Q: What does PBE0-D3(BJ)/SMD//B3LYP-D4 give for the aqueous cleavage of the Si-C bond of SiF3-C6H5 (a cluster model of a low-k film, as made or after a plasma) by acid hydrolysis with H3O⁺ (associative pathway, 3 additional explicit waters, etchant concentration 1 mol/L) (remark: this method missed its lab check; probably too high, as the hydronium must stay beside the bond)?
A: The Gibbs free energy of the reactant complex relative to the separated reactants at 25 °C is 33.3 kJ/mol, the G_rel of the 1st TS (forming Si–O bond, 25 °C, zero at separated reactants) is 61.9 kJ/mol, the Gibbs free energy of the intermediate (adduct) relative to the separated reactants at 25 °C is 57.2 kJ/mol, the G_rel of TS2 (Si–C scission + 2 H transfers, 25 °C, zero at isolated reactants) is 141.1 kJ/mol and the ΔG of the product complex vs. separated reactants (25 °C) is -41.6 kJ/mol.

Task: estimate the PBE0-D3(BJ)/SMD//B3LYP-D4 result for HF2⁻-induced splitting of TiF3-OTi(OH)3 (TiO2 model cluster) at its Ti–O bond under aqueous conditions (3 additional explicit water molecules, 1 M etchant, pathway in which the metal first binds the incoming group) (remark: this method missed its lab check; includes the metal's uptake of water; the metal may hold too few waters; forms with a further bridge, which can be much lower, were left out).
Answer: Gibbs free energy of the reactant complex relative to the separated reactants at 25 °C -35.0 kJ/mol, ΔG(separated reactants → TS2) for Ti–F bond formation with transfer of H at 25 °C -18.8 kJ/mol and Gibbs free energy change at 25 °C from the separated reactants to the second intermediate, with the bond intact and a new non-water ligand on the metal center -72.5 kJ/mol

Task: estimate the PBE0-D3(BJ)/SMD//B3LYP-D4 result for the aqueous cleavage of the Si-O bond of Si(OH)2F-OSi(OH)3 (a cluster model of SiO2) by HF (4 further explicit waters, etchant at 1 mol/L, associative path) (remark: this method missed its lab check).
Answer: Gibbs free energy of the reactant complex relative to the separated reactants at 25 °C 4.4 kJ/mol, G_rel of the 1st TS (forming Si–F bond, 25 °C, zero at separated reactants) 36.6 kJ/mol, ΔG for forming the first intermediate, an adduct, from the separate reactants at 25 °C 16.2 kJ/mol, free energy of the hydrogen-transfer transition state TS2 with respect to the isolated reactants at 25 °C 36.0 kJ/mol, ΔG of the second intermediate vs. separated reactants (adduct, 25 °C) 35.1 kJ/mol and relative Gibbs energy of TS3 (Si-O scission, 25 °C, separated reactants = 0) 42.5 kJ/mol

Q: What does r2SCAN-D4/SMD//B3LYP-D4 give for OH⁻-mediated Si–Si scission of SiH3-SiH3 (a cluster representing silicon) in aqueous medium (associative pathway, 4 additional explicit waters, etchant concentration 1 mol/L) (remark: this method missed its lab check)?
A: The Gibbs free energy of the reactant complex relative to the separated reactants at 25 °C is 28.9 kJ/mol, the G_rel of the 1st TS (forming Si–O bond, 25 °C, zero at separated reactants) is 44.3 kJ/mol, the ΔG for forming the first intermediate, an adduct, from the separate reactants at 25 °C is 36.1 kJ/mol, the Gibbs free energy ΔG at 25 °C of the second transition state, in which the Si–Si bond breaks, referenced to infinitely separated reactants is 50.4 kJ/mol, the Gibbs energy of the 2nd intermediate with respect to the infinitely separated reactants at 25 °C (bond ruptured, new group attached to the centre) is 30.0 kJ/mol and the ΔG(TS3, H transfer) vs. separated reactants at 25 °C is 23.4 kJ/mol.

Task: estimate the LC-ωPBE-D3(BJ)/SMD//B3LYP-D4 result for In–N bond cleavage in In(NH2)2(NH3)-NHIn(NH2)2(NH3) (a cluster model of InN) by HCl in aqueous solution (reactants plus 3 explicit H2O, preformed etchant complex conc. 1 M, incoming group attaches to the metal first) (remark: this method missed its lab check; includes the metal's uptake of water; the metal may hold too few waters; forms with a further bridge, which can be much lower, were left out).
Answer: Gibbs free energy of the reactant complex relative to the separated reactants at 25 °C -299.4 kJ/mol, G_rel of the 1st TS (forming In–Cl bond, 25 °C, zero at separated reactants) -278.0 kJ/mol, Gibbs energy with respect to the infinitely separated reactants of the intermediate with the bond intact and a new group other than water coordinated to the metal at 25 °C -284.4 kJ/mol, ΔG_TS2 relative to the free reactants (In-N breaking, T = 25 °C) -228.6 kJ/mol and ΔG of the product complex vs. separated reactants (25 °C) -260.0 kJ/mol

Q: What does LC-ωPBE-D3(BJ)/SMD//B3LYP-D4 give for aqueous H2O2 oxidation of the Si–H bond of SiH(NH2)2–H as a molecular model of hydrogen-rich nitride or polysilazane (3 more waters included explicitly, 1 mol dm⁻³ etchant, oxidation proceeds stepwise) (remark: this method missed its lab check)?
A: The Gibbs free energy of the reactant complex relative to the separated reactants at 25 °C is 20.5 kJ/mol, the relative Gibbs free energy of TS1 (Si-O bond forming and 2 H transfers, 25 °C, separated reactants set to zero) is 61.2 kJ/mol, the ΔG for forming the first intermediate, an adduct, from the separate reactants at 25 °C is 46.1 kJ/mol, the ΔG of the second intermediate vs. separated reactants (adduct, 25 °C) is -10.2 kJ/mol, the Gibbs free energy of TS3 (Si–O bond formation with H transfer) relative to the separated reactants at 25 °C is 42.6 kJ/mol and the ΔG(separated reactants → adduct IM3) at 25 °C is 20.7 kJ/mol.

Q: What does r2SCAN-D4/SMD//B3LYP-D4 give for the aqueous-phase reaction in which HO2⁻ oxidizes the Ge-Ge bond of the germanium model cluster GeH2(GeH3)-GeH3 (etchant 1 mol/L, concerted oxidation, no added explicit water molecules) (remark: this method missed its lab check; with so few waters the separated reactants lie too high, so the etchant seems too reactive)?
A: The Gibbs free energy of the reactant complex relative to the separated reactants at 25 °C is 22.7 kJ/mol, the transition-state Gibbs free energy relative to separated reactants, formation of 2 Ge-O bonds with Ge-Ge and O-O cleavage at 25 °C is 44.7 kJ/mol and the ΔG of the product complex vs. separated reactants (25 °C) is -330.7 kJ/mol.

Q: What does LC-ωPBE-D3(BJ)/SMD//B3LYP-D4 give for Si–O bond cleavage in Si(OH)2F-OSiH3 (a cluster model of SiO2) by HF in aqueous solution (associative path, 1 extra explicit water, 1 M etchant) (remark: this method missed its lab check)?
A: The Gibbs free energy of the reactant complex relative to the separated reactants at 25 °C is 22.5 kJ/mol, the relative Gibbs free energy of TS1 (Si-F bond forming and 2 H transfers, 25 °C, separated reactants set to zero) is 59.6 kJ/mol, the ΔG for forming the first intermediate, an adduct, from the separate reactants at 25 °C is 20.8 kJ/mol, the Gibbs free energy of TS2 (2 H transfers) relative to the separated reactants at 25 °C is 60.1 kJ/mol, the ΔG of the second intermediate vs. separated reactants (adduct, 25 °C) is 37.3 kJ/mol and the ΔG of the product complex vs. separated reactants (25 °C) is 16.2 kJ/mol.

Q: What does ωB97M-V/SMD//B3LYP-D4 give for HF2⁻-induced splitting of Zr(OH)3-OZr(OH)3 (ZrO2 model cluster) at its Zr–O bond under aqueous conditions (1 further explicit water, etchant at 1 M, pathway in which the metal is attacked first by the new group) (remark: this method missed its lab check; includes the metal's uptake of water; the metal may hold too few waters; with so few waters the separated reactants lie too high, so the etchant seems too reactive; forms with a further bridge, which can be much lower, were left out)?
A: The Gibbs free energy of the reactant complex relative to the separated reactants at 25 °C is -2.2 kJ/mol, the G_rel of the 1st TS (forming Zr–F bond, 25 °C, zero at separated reactants) is 11.5 kJ/mol, the Gibbs free energy of the first intermediate (bond intact, new non-water ligand on the metal) relative to the separated reactants at 25 °C is -65.7 kJ/mol, the Gibbs free energy of TS2 (Zr–F bond formation) relative to the separated reactants at 25 °C is -43.0 kJ/mol, the Gibbs free energy change at 25 °C from the separated reactants to the second intermediate, with the bond intact and a new non-water ligand on the metal center is -123.2 kJ/mol and the ΔG(TS3, H transfer) vs. separated reactants at 25 °C is -63.5 kJ/mol.

Q: What does r2SCAN-D4/SMD//B3LYP-D4 give for the aqueous cleavage of the Ge-Ge bond of Ge(OH)-Ge at a corner of a ten-atom germanium cage capped with H, as on a (111) face (a cluster model of germanium), by HF2⁻ (associative pathway, 3 additional explicit waters, etchant concentration 1 mol/L) (remark: this method missed its lab check)?
A: The Gibbs free energy of the reactant complex relative to the separated reactants at 25 °C is 18.7 kJ/mol, the first transition-state free energy with respect to infinitely separated reactants (germanium–fluorine bond formation and hydrogen transfer, 25 °C) is 88.5 kJ/mol, the ΔG for forming the first intermediate, an adduct, from the separate reactants at 25 °C is 85.4 kJ/mol, the Gibbs energy of the 2nd intermediate with respect to the infinitely separated reactants at 25 °C (bond ruptured, new group attached to the centre) is 102.3 kJ/mol, the Gibbs free energy of intermediate 3 (bond cleaved, new group on the central atom) relative to the separated reactants at 25 °C is 121.7 kJ/mol and the ΔG of the product complex vs. separated reactants (25 °C) is 25.2 kJ/mol.

Task: estimate the ωB97M-V/C-PCM//B3LYP-D4 result for H2F3⁻-induced splitting of Si(OSiH3)(OH)2-OH (SiO2 model cluster) at its Si–O bond under aqueous conditions (associative pathway, 3 additional explicit waters, etchant concentration 1 mol/L) (remark: this method missed its lab check).
Answer: Gibbs free energy of the reactant complex relative to the separated reactants at 25 °C 10.2 kJ/mol, first transition-state free energy with respect to infinitely separated reactants (silicon–fluorine bond formation and hydrogen transfer, 25 °C) 47.8 kJ/mol, ΔG for forming the first intermediate, an adduct, from the separate reactants at 25 °C 32.7 kJ/mol, ΔG of the second intermediate vs. separated reactants (adduct, 25 °C) 23.6 kJ/mol, ΔG_TS2 relative to the free reactants (Si-O breaking, T = 25 °C) 22.7 kJ/mol and ΔG of the product complex vs. separated reactants (25 °C) 4.2 kJ/mol

Q: What does ωB97M-V/SMD//B3LYP-D4 give for hydrolytic cleavage of the silicon–germanium bond of the SiGe model compound SiH3-GeH3 facilitated by aqueous H3PO4 (microsolvated by 3 additional H2O, c(etchant) = 1 mol/L, direct path without an adduct) (remark: this method missed its lab check)?
A: The Gibbs free energy of the reactant complex relative to the separated reactants at 25 °C is 28.8 kJ/mol, the G(TS1) − G(separated reactants) at 25 °C (forming Si–O and breaking Si–Ge with H transfer) is 120.1 kJ/mol, the ΔG of the intermediate vs. separated reactants (bond broken, new group bound to the center, 25 °C) is 108.1 kJ/mol and the ΔG of the product complex vs. separated reactants (25 °C) is -32.8 kJ/mol.

Q: What does r2SCAN-D4/SMD//B3LYP-D4 give for Si–O bond cleavage in Si(OH)2F-OSiH3 (a cluster model of SiO2) by H3PO4 in aqueous solution (associative pathway, 4 additional explicit waters, etchant concentration 1 mol/L) (remark: this method missed its lab check)?
A: The Gibbs free energy of the reactant complex relative to the separated reactants at 25 °C is 7.9 kJ/mol, the G_rel of the 1st TS (forming Si–O bond, 25 °C, zero at separated reactants) is 33.9 kJ/mol, the Gibbs free energy of the intermediate (adduct) relative to the separated reactants at 25 °C is 16.9 kJ/mol, the Gibbs free energy ΔG at 25 °C of the second transition state, in which the Si–O bond breaks and H is transferred, referenced to infinitely separated reactants is 56.2 kJ/mol and the ΔG of the product complex vs. separated reactants (25 °C) is 24.2 kJ/mol.

Q: What does r2SCAN-D4/SMD//B3LYP-D4 give for Si–O hydrolysis assisted by NH3(aq) in borosilicate glass modeled as the Si(OH)3–OB(OH)2 cluster (associative pathway, 3 additional explicit waters, etchant concentration 1 mol/L) (remark: this method missed its lab check)?
A: The Gibbs free energy of the reactant complex relative to the separated reactants at 25 °C is -3.0 kJ/mol, the first transition-state free energy with respect to infinitely separated reactants (silicon–oxygen bond formation and hydrogen transfer, 25 °C) is 40.6 kJ/mol, the Gibbs free energy of the intermediate (adduct) relative to the separated reactants at 25 °C is 21.0 kJ/mol, the ΔG_TS2 relative to the free reactants (Si-O breaking, T = 25 °C) is 44.7 kJ/mol and the ΔG of the product complex vs. separated reactants (25 °C) is -0.1 kJ/mol.

Q: What does ωB97M-V/C-PCM//B3LYP-D4 give for Ge–H oxidation in GeH(SiH3)2–H (SiGe cluster model) by H2SO5(aq) (1 mol dm⁻³ preassociated etchant, 3 further water molecules treated explicitly, oxidation in one elementary step) (remark: this method missed its lab check)?
A: The Gibbs free energy of the reactant complex relative to the separated reactants at 25 °C is 35.5 kJ/mol and the ΔG of the product complex vs. separated reactants (25 °C) is -348.4 kJ/mol.

Q: What does PBE0-D3(BJ)/SMD//B3LYP-D4 give for wet-etch cleavage of the Si-C bond of SiF3-CH2Cl by HF in water (cluster stand-in for an as-deposited or plasma-exposed low-k film) (associative pathway, 3 additional explicit waters, etchant concentration 1 mol/L) (remark: this method missed its lab check)?
A: The Gibbs free energy of the reactant complex relative to the separated reactants at 25 °C is 28.7 kJ/mol, the Gibbs energy of the first transition state relative to the separated reactants (Si-F forms, Si-O forms and H transfer, 25 °C) is 66.6 kJ/mol, the Gibbs free energy of the intermediate (adduct) relative to the separated reactants at 25 °C is 35.0 kJ/mol, the Gibbs free energy change ΔG on going from the separated reactants to the second TS (Si–C scission and hydrogen transfer) at 25 °C is 133.0 kJ/mol and the ΔG of the product complex vs. separated reactants (25 °C) is -84.4 kJ/mol.

Task: estimate the LC-ωPBE-D3(BJ)/SMD//B3LYP-D4 result for hydrolysis of the Si–Ge bond in the SiGe cluster model Si(GeH3)(OH)2-GeH3 by H2O in aqueous solution (no extra explicit H2O, [etchant] = 1 M, direct route, no adduct) (remark: this method missed its lab check).
Answer: Gibbs free energy of the reactant complex relative to the separated reactants at 25 °C 7.1 kJ/mol, Gibbs free energy of the transition state (Si–O formation, Si–Ge cleavage and H transfer) relative to the separated reactants at 25 °C 143.0 kJ/mol and ΔG of the product complex vs. separated reactants (25 °C) -80.6 kJ/mol

Q: What does r2SCAN-D4/SMD//B3LYP-D4 give for the aqueous cleavage of the Al-N bond of Al(OH)2(H2O)-NHAl(OH)2(H2O) (a cluster model of AlN) by acetic acid (3 further explicit waters, etchant at 1 mol/L, a path on which the metal first binds the new group) (remark: this method missed its lab check; includes the metal's uptake of water; the metal may hold too few waters; forms with a further bridge, which can be much lower, were left out)?
A: The Gibbs free energy of the reactant complex relative to the separated reactants at 25 °C is -26.8 kJ/mol, the first transition-state free energy with respect to infinitely separated reactants (aluminum–oxygen bond formation and hydrogen transfer, 25 °C) is -14.3 kJ/mol, the Gibbs energy with respect to the infinitely separated reactants of the intermediate with the bond intact and a new group other than water coordinated to the metal at 25 °C is -34.4 kJ/mol and the ΔG of the product complex vs. separated reactants (25 °C) is -85.6 kJ/mol.

Task: estimate the PBE0-D3(BJ)/SMD//B3LYP-D4 result for attack by two HF(aq) on the SiN_x model cluster Si(NH2)(OH)2-N(SiH3)2 with rupture of the Si–N bond (explicit solvation by 3 extra waters, 1 molar etchant in preassociated form, associative channel) (remark: this method missed its lab check).
Answer: Gibbs free energy of the reactant complex relative to the separated reactants at 25 °C -15.3 kJ/mol, G_rel of the 1st TS (forming Si–F bond, 25 °C, zero at separated reactants) 13.1 kJ/mol, ΔG for forming the first intermediate, an adduct, from the separate reactants at 25 °C -22.7 kJ/mol, ΔG(separated reactants → TS2) for Si–F bond formation with transfer of H at 25 °C 13.3 kJ/mol, ΔG of the second intermediate vs. separated reactants (adduct, 25 °C) -3.6 kJ/mol and free energy at 25 °C of the third activated complex (2 hydrogen transfers) with the separated reactants taken as zero -2.7 kJ/mol

Task: estimate the ωB97M-V/SMD//B3LYP-D4 result for Ti–O bond cleavage in Ti(OH)3-OTi(OH)3 (a cluster model of TiO2) by HF in aqueous solution (no further explicit waters, etchant at 1 mol/L, a path on which the metal first binds the new group) (remark: this method missed its lab check; includes the metal's uptake of water; the metal may hold too few waters; forms with a further bridge, which can be much lower, were left out).
Answer: Gibbs free energy of the reactant complex relative to the separated reactants at 25 °C -6.7 kJ/mol, first transition-state free energy with respect to infinitely separated reactants (titanium–fluorine bond formation and hydrogen transfer, 25 °C) -0.9 kJ/mol, Gibbs free energy of the first intermediate (bond intact, new non-water ligand on the metal) relative to the separated reactants at 25 °C -46.5 kJ/mol, Gibbs free energy of TS2 (2 H transfers) relative to the separated reactants at 25 °C 23.9 kJ/mol, Gibbs free energy change at 25 °C from the separated reactants to the second intermediate, with the bond intact and a new non-water ligand on the metal center -13.3 kJ/mol and relative Gibbs energy of TS3 (Ti-O scission, 25 °C, separated reactants = 0) -3.6 kJ/mol

Task: estimate the ωB97M-V/C-PCM//B3LYP-D4 result for aqueous Ge–H oxidation of GeH3-H with ClO⁻ as the oxidizing agent (microsolvated by 3 additional waters, 1 mol/L etchant, concerted oxidation) (remark: this method missed its lab check).
Answer: Gibbs free energy of the reactant complex relative to the separated reactants at 25 °C 36.5 kJ/mol, Gibbs energy of the transition state relative to the separated reactants (Ge-O forms, H-O forms, Ge-H breaks and O-Cl breaks, 25 °C) 131.9 kJ/mol and ΔG of the product complex vs. separated reactants (25 °C) -321.7 kJ/mol

Task: estimate the PBE0-D3(BJ)/SMD//B3LYP-D4 result for the H3PO4-promoted aqueous hydrolysis of the Si-Si bond of SiF3-SiH3 (Si cluster model) (associative pathway, 3 additional explicit waters, etchant concentration 1 mol/L) (remark: this method missed its lab check).
Answer: Gibbs free energy of the reactant complex relative to the separated reactants at 25 °C 19.9 kJ/mol, relative Gibbs free energy of TS1 (Si-O bond forming and 2 H transfers, 25 °C, separated reactants set to zero) 39.8 kJ/mol, Gibbs free energy of the intermediate (adduct) relative to the separated reactants at 25 °C 19.2 kJ/mol, Gibbs free energy of TS2 (Si–Si cleavage with 2 H transfers) relative to the separated reactants at 25 °C 114.8 kJ/mol and ΔG of the product complex vs. separated reactants (25 °C) -69.7 kJ/mol

Task: estimate the ωB97M-V/C-PCM//B3LYP-D4 result for the aqueous cleavage of the Si-N bond of Si(NHSiH3)2(NH2)-NH2 (a cluster model of silicon nitride) by HF2⁻ with NH4⁺ (3 further explicit waters, etchant at 1 mol/L, its parts already together, associative path) (remark: this method missed its lab check).
Answer: Gibbs free energy of the reactant complex relative to the separated reactants at 25 °C 21.1 kJ/mol, G_rel of the 1st TS (forming Si–F bond, 25 °C, zero at separated reactants) 41.5 kJ/mol, Gibbs free energy of the intermediate (adduct) relative to the separated reactants at 25 °C -16.1 kJ/mol, ΔG_TS2 relative to the free reactants (Si-N breaking, T = 25 °C) -2.8 kJ/mol and ΔG of the product complex vs. separated reactants (25 °C) -74.4 kJ/mol

Task: estimate the r2SCAN-D4/SMD//B3LYP-D4 result for HF-induced Si–Si bond scission in the silicon model cluster SiH(SiH3)2–SiH3 in the aqueous phase (associative path, 1 extra explicit water, 1 M etchant) (remark: this method missed its lab check).
Answer: Gibbs free energy of the reactant complex relative to the separated reactants at 25 °C 26.4 kJ/mol, first transition-state free energy with respect to infinitely separated reactants (silicon–fluorine bond formation and hydrogen transfer, 25 °C) 155.6 kJ/mol, Gibbs free energy of the intermediate (adduct) relative to the separated reactants at 25 °C 146.0 kJ/mol, ΔG‡ measured from the separated reactants at 25 °C (TS2: Si–Si scission and H transfer) 160.4 kJ/mol and ΔG of the product complex vs. separated reactants (25 °C) -30.5 kJ/mol

Q: What does ωB97M-V/C-PCM//B3LYP-D4 give for the aqueous cleavage of the Si-O bond of SiF-O at a corner of the cube Si8O12, whose other corners bear H (a cluster model of SiO2) by water (helped by H3PO4) (3 further explicit waters, etchant at 1 mol/L, associative path) (remark: this method missed its lab check)?
A: The Gibbs free energy of the reactant complex relative to the separated reactants at 25 °C is 30.2 kJ/mol, the first transition-state free energy with respect to infinitely separated reactants (silicon–oxygen bond formation and hydrogen transfer, 25 °C) is 84.4 kJ/mol, the Gibbs free energy of the intermediate (adduct) relative to the separated reactants at 25 °C is 76.3 kJ/mol, the free energy at 25 °C of the transition state TS2 for Si–O cleavage with 2-fold H transfer relative to the reactants at infinite separation is 86.3 kJ/mol and the ΔG of the product complex vs. separated reactants (25 °C) is 28.4 kJ/mol.

Task: estimate the r2SCAN-D4/SMD//B3LYP-D4 result for the reaction of HF2⁻(aq) with the low-k SiOCH model cluster Si(CH3)(OH)2-OSiH3 that cleaves the Si–O bond (associative path, 1 extra explicit water, 1 M etchant) (remark: this method missed its lab check; with so few waters the separated reactants lie too high, so the etchant seems too reactive).
Answer: Gibbs free energy of the reactant complex relative to the separated reactants at 25 °C 1.1 kJ/mol, G_rel of the 1st TS (forming Si–F bond, 25 °C, zero at separated reactants) 49.8 kJ/mol, Gibbs free energy of the intermediate (adduct) relative to the separated reactants at 25 °C 38.6 kJ/mol, Gibbs free energy ΔG at 25 °C of the second transition state, in which the Si–O bond breaks and H is transferred, referenced to infinitely separated reactants 47.7 kJ/mol and ΔG of the product complex vs. separated reactants (25 °C) -2.1 kJ/mol

Q: What does PBE0-D3(BJ)/SMD//B3LYP-D4 give for the aqueous cleavage of the Si-N bond of Si(NHSiH3)2(NH2)-NH2 (a cluster model of silicon nitride) by HO2⁻ (keeping its O-O bond) (3 further explicit waters, etchant at 1 mol/L, associative path) (remark: this method missed its lab check)?
A: The Gibbs free energy of the reactant complex relative to the separated reactants at 25 °C is 15.1 kJ/mol, the G_rel of the 1st TS (forming Si–O bond, 25 °C, zero at separated reactants) is 38.5 kJ/mol, the ΔG for forming the first intermediate, an adduct, from the separate reactants at 25 °C is 25.7 kJ/mol, the free energy of the hydrogen-transfer transition state TS2 with respect to the isolated reactants at 25 °C is 32.6 kJ/mol, the ΔG of the second intermediate vs. separated reactants (adduct, 25 °C) is 14.7 kJ/mol and the ΔG(separated reactants → adduct IM3) at 25 °C is 16.8 kJ/mol.

Task: estimate the PBE0-D3(BJ)/SMD//B3LYP-D4 result for hydrolytic cleavage of the silicon–germanium bond of the SiGe model compound SiH3-GeH3 facilitated by aqueous NH3 (microsolvated by 3 additional H2O, c(etchant) = 1 mol/L, direct path without an adduct) (remark: this method missed its lab check).
Answer: Gibbs free energy of the reactant complex relative to the separated reactants at 25 °C 27.2 kJ/mol, G(TS1) − G(separated reactants) at 25 °C (forming Si–O and breaking Si–Ge with H transfer) 66.0 kJ/mol, ΔG of the intermediate vs. separated reactants (bond broken, new group bound to the center, 25 °C) 45.6 kJ/mol, free energy of the hydrogen-transfer transition state TS2 with respect to the isolated reactants at 25 °C 45.8 kJ/mol and ΔG of the product complex vs. separated reactants (25 °C) -26.3 kJ/mol

Q: What does ωB97M-V/SMD//B3LYP-D4 give for the SiON wet-etch step in which OH⁻ cleaves the Si-O bond of the model cluster Si(OH)3-OSi(NH2)3 in water (associative pathway, 3 additional explicit waters, etchant concentration 1 mol/L) (remark: this method missed its lab check)?
A: The Gibbs free energy of the reactant complex relative to the separated reactants at 25 °C is -10.0 kJ/mol, the G_rel of the 1st TS (forming Si–O bond, 25 °C, zero at separated reactants) is 46.3 kJ/mol, the Gibbs free energy of the intermediate (adduct) relative to the separated reactants at 25 °C is 12.4 kJ/mol, the ΔG_TS2 relative to the free reactants (Si-O breaking, T = 25 °C) is 30.2 kJ/mol and the ΔG of the product complex vs. separated reactants (25 °C) is -6.3 kJ/mol.

Q: What does PBE0-D3(BJ)/SMD//B3LYP-D4 give for Cd–S bond cleavage in Cd(OH)(H2O)2-SH (a cluster model of CdS) by H3PO4 in aqueous solution (microsolvated by 3 additional H2O, c(etchant) = 1 mol/L, direct path without an adduct) (remark: this method missed its lab check; includes the metal's uptake of water; the metal may hold too few waters)?
A: The Gibbs free energy of the reactant complex relative to the separated reactants at 25 °C is -49.4 kJ/mol, the Gibbs energy of the transition state relative to the separated reactants (2 Cd-O bonds form and Cd-S breaks, 25 °C) is 3.1 kJ/mol and the ΔG of the product complex vs. separated reactants (25 °C) is -2.5 kJ/mol.

Q: What does PBE0-D3(BJ)/SMD//B3LYP-D4 give for the aqueous cleavage of the Si-O bond of SiF3-OAl(OH)3⁻ (a cluster model of a silicate of Al) by OH⁻ (3 further explicit waters, etchant at 1 mol/L, associative path) (remark: this method missed its lab check; continuum solvation is poor at so high a charge; includes the metal's uptake of water; the metal may hold too few waters; forms with a further bridge, which can be much lower, were left out)?
A: The Gibbs free energy of the reactant complex relative to the separated reactants at 25 °C is 24.2 kJ/mol, the ΔG for forming the first intermediate, an adduct, from the separate reactants at 25 °C is 37.7 kJ/mol, the ΔG of the second intermediate vs. separated reactants (adduct, 25 °C) is -34.1 kJ/mol, the free energy at 25 °C of the third activated complex (2 hydrogen transfers) with the separated reactants taken as zero is 22.2 kJ/mol, the ΔG(separated reactants → adduct IM3) at 25 °C is 13.7 kJ/mol and the Gibbs free energy of TS4 (Si–O bond formation) relative to the separated reactants at 25 °C is 40.7 kJ/mol.

Q: What does ωB97M-V/C-PCM//B3LYP-D4 give for Al–O bond cleavage in Al(OH)2(H2O)-OAl(OH)2(H2O) (a cluster model of Al2O3) by H2SO4 in aqueous solution (reactants plus 3 explicit H2O, preformed etchant complex conc. 1 M, incoming group attaches to the metal first) (remark: this method missed its lab check; includes the metal's uptake of water; the metal may hold too few waters; forms with a further bridge, which can be much lower, were left out)?
A: The Gibbs free energy of the reactant complex relative to the separated reactants at 25 °C is -101.1 kJ/mol, the first transition-state free energy with respect to infinitely separated reactants (aluminum–oxygen bond formation and hydrogen transfer, 25 °C) is -65.0 kJ/mol and the ΔG of the product complex vs. separated reactants (25 °C) is -106.1 kJ/mol.